1T-platinum disulphide, (10$\bar{1}$0) biaxial strain, ε = +3% by LDA → lowest Γ-point phonon frequency excluding acoustic modes (imaginary reported as negative) 286.1 cm⁻¹
NaH$_{2}$I (#11) by PBEsol+D3 → lowest Γ-point phonon frequency excluding acoustic modes (imaginary reported as negative) -117.7 cm⁻¹
Ti$_{2}$Pt$_{2}$GeC (#160) by r2SCAN → lowest Γ-point phonon frequency excluding acoustic modes (imaginary reported as negative) 63.37 cm⁻¹
GeTe$_{2}$ (germanium ditelluride) (#60), +4.5% shear deformation between [100] and [001] by r2SCAN → lowest Γ-point phonon frequency excluding acoustic modes (imaginary reported as negative) -28.54 cm⁻¹
RbLiTiF$_{6}$ (#149) by PBEsol → lowest Γ-point phonon frequency excluding acoustic modes (imaginary reported as negative) 62.68 cm⁻¹, ⟨ε$_{∞}$⟩ 2.130, mean long-wavelength refractive index 1.460, signed birefringence (n$_{ε}$ − n$_{ω}$) -0.020
Hf$_{3}$N$_{4}$ (trihafnium tetranitride) (#12), (001) biaxial strain, ε = -0.75% by PBEsol → lowest Γ-point phonon frequency excluding acoustic modes (imaginary reported as negative) 95.99 cm⁻¹
Ti$_{2}$AgCuGa$_{2}$ (#187), under an applied pressure of 12 GPa by HSE06 → lowest Γ-point phonon frequency excluding acoustic modes (imaginary reported as negative) 82.51 cm⁻¹
Al$_{2}$AsSb (#115), +2.4% equibiaxial strain in (001), other strain components zero by PBEsol → lowest Γ-point phonon frequency excluding acoustic modes (imaginary reported as negative) 80.11 cm⁻¹
SrRhP (P-6m2) by r2SCAN → lowest Γ-point phonon frequency excluding acoustic modes (imaginary reported as negative) 106.9 cm⁻¹
Al3PTe2 (I4/mmm) by r2SCAN (remark: doubtful: this method may have relaxed the cell to another structure than the given one) → lowest Γ-point phonon frequency excluding acoustic modes (imaginary reported as negative) 46.17 cm⁻¹
Ga$_{3}$Al$_{2}$Bi$_{3}$Sb$_{2}$ (#5) by r2SCAN → lowest Γ-point phonon frequency excluding acoustic modes (imaginary reported as negative) 54.41 cm⁻¹
LaCoSi (#129), at the lattice parameters of YCoSi by PBEsol → lowest Γ-point phonon frequency excluding acoustic modes (imaginary reported as negative) 99.78 cm⁻¹